Hg4OF6 (space group P63mc, No. 186), ion: F, by: vacancy by the learned potential PET-MAD (on structures that it relaxed and DFT didn't) => MLIP energy barrier for fluorine migration via the vacancy mechanism 0.37 eV, F vacancy migration barrier for 3D diffusion (machine-learning potential) 0.41 eV